Simulation summary

Formula  Symmetry  System  Theory  Remark  Result  expt.
MoW3  Immm  +2% biaxial strain in the (010) plane, other dimensions held  r2SCAN  -  average nearest-neighbour interatomic distance 2.759 Å; shortest Mo–neighbor distance in the first coordination shell 2.759 Å; longest center-to-vertex distance in the Mo coordination polyhedron 2.796 Å  -
AlZr6C  R-3, rhombohedral  fixed Zr6AlO cell  PBEsol  -  density of states N(E) averaged over approximately E_F ± 0.2 eV 0.987 states/eV per atom  -
Sn3AgAu4  Pmm2, orthorhombic  ε = +2% along [001], all other strain components zero  PBEsol+D3(BJ)  -  density of states N(E) averaged over approximately E_F ± 0.2 eV 0.394 states/eV per atom  -
BeCdO2  I-42d  at 12 GPa  PBEsol+D3(BJ)-ATM  -  low-frequency dielectric constant 11.2  -
Na2GeN2  I4/mmm, tetragonal  +1.5% (100) biaxial strain  PBEsol  -  lowest zone-centre optic mode frequency (negative when imaginary) 96.83 cm⁻¹  -
Zr2Hf2As  P-3m1, trigonal  -  HSE06  -  density of states N(E) averaged over approximately E_F ± 0.2 eV 0.543 states/eV per atom; G_VRH 44.83 GPa; aggregate Young's modulus Y (VRH) 117.5 GPa; c11 176.2 GPa; c12 73.60 GPa; c13 64.59 GPa  -
ZrHfSeTe3  Cm, monoclinic  -  LDA  -  density of states N(E) averaged over approximately E_F ± 0.4 eV 0.261 states/eV per atom  -
In4Ag2Zr  P4/mmm, tetragonal  -  OFR2  -  density of states N(E) averaged over approximately E_F ± 0.2 eV 0.309 states/eV per atom  -
Ti3Ta2NbMn3Ru3  Cmm2  -  PBEsol  -  incompressibility 239 GPa  -
NbPt  Amm2  -  PBEsol  -  lowest zone-centre optic mode frequency (negative when imaginary) 78.36 cm⁻¹  -
BiMgBaF  P4/nmm, tetragonal  -1% (001) biaxial strain  PBEsol  -  energy difference ΔE with respect to the unstrained lattice 1.093 meV per atom; average in-plane stress (tensile positive) -0.680 GPa  -
GaCd2AgSe4  I-42m, tetragonal  -  HISS  -  calculated electronic band gap 1.81 eV  GaCd2AgSe4 (phase not stated): band gap 1.7 eV (293 K, approximate value)
Al3BN2P2  Pm, monoclinic  -  PBEsol  without LO-TO splitting  top zone-centre optical mode 819 cm⁻¹  -
MnV2  I41/amd  -  SevenNet-0 (machine-learned potential)  -  highest Γ-point phonon frequency of the simulation cell 290.7 cm⁻¹  -
Rb2SiP2  Ibam, orthorhombic  -  r2SCAN  -  calculated minimum direct energy gap 2.113 eV  -
Al2Ga2In3N7  I-4m2, tetragonal  -  r2SCAN  -  atomic volume 12.7 A^3/atom  -